## Hf2RuGe2 (P4/mbm), (100) surface, 12.8 Å film
HSE06 results
calculated E<sub>g</sub>: 0.0 eV